At the a fit to the RPA's screening (on r²SCAN's bands) level, caesium lead iodide (Pnma, orthorhombic) shows an inverse screening length μ of 1.13 Å⁻¹.
According to r²SCANh, BaMg2Al2N4 (Cm) has an electronic contribution to the dielectric constant of 4.96, a frequency of the lowest Γ-point optical mode of 110 cm-1 and an ω$_{max}$(Γ) with LO–TO splitting of 788 cm-1.
According to DFT-r2SCAN, Sc$_{2}$Ti$_{3}$Si$_{4}$ (scandium titanium silicide) (P2$_{1}$/c, monoclinic) has a minimum eigenvalue of the electron-phonon resistivity tensor ρ$_{e}$-ph at 300 K of 59.55 uOhm cm.
According to HSE06, on the structure from r²SCAN+rVV10, Sr$_{2}$NbN$_{3}$ (strontium niobium nitride) (C2/c, monoclinic) has a HSE06 electronic dielectric constant of 5.30.
According to DFT-r2SCAN, Ti$_{2}$P (titanium phosphide) (P$\bar{6}$2m, hexagonal) has an atomic volume of 14.7 Å³/atom.
According to DFT-r2SCAN, BaCaFeN$_{2}$ (barium calcium iron nitride) (C2/m, monoclinic) has a shear modulus of elasticity of 25 GPa and a Young's modulus of 66 GPa.
At the DFT-r2SCAN level, ZrNi$_{3}$Ge$_{2}$ (zirconium nickel germanide) (Pnma, orthorhombic) shows a K$_{0}$ of 158 GPa.
According to DFT-r2SCAN, a (100) slab of In$_{5}$S$_{5}$Cl (P2$_{1}$/m, monoclinic) has a surface formation energy of 0.37 J/m2.
According to Meep, on r²SCAN with the gap of HSE06, Cs$_{3}$Cr$_{2}$Br$_{9}$ (cesium chromium bromide) (P6$_{3}$/mmc, hexagonal) has a wire-grid polarizer extinction ratio at 248 nm of 12.7 dB and a wire grid polarizer transmission (248 nm) of 62 %.
At the DFT-r2SCAN level, gadolinium oxyselenide (P$\bar{3}$m1, trigonal) shows a net magnetic moment μ of 0.00 μB/atom.
At the DFT-PBEsol level, Pd$_{5}$InAl$_{2}$ intermetallic (I4/mmm, tetragonal) shows a density of 9.81 g/cc, a formation energy with respect to competing phases of 13 meV per atom and a total density of states (TDOS) at E$_{F}$ of 0.37 per eV per atom.
According to DFT-r2SCAN, the (110) surface of beta-Sr2SiO4 (P21/c) has a surface formation energy of 0.97 J/m2.
At the DFT-r2SCAN level, the (103) surface of ThCo2B2 (I4/mmm) (no spin) shows a work function of 3.60 eV.
At the DFT-r2SCAN level, the (100) surface of LiSrIn4 (Cmcm) shows a surface formation energy of 0.58 J/m2.
According to r²SCANh, Ba$_{2}$Ta$_{2}$O$_{7}$ (barium tantalum oxide) (Cmcm, orthorhombic) has an enthalpy of formation of -3.31 eV per atom.
At the isotropic Eliashberg theory in r²SCAN level, Ba6RhPt2 (Pnnm) shows a T$_{c}$ (iso. Eliashberg, r2SCAN) of 0.0 K.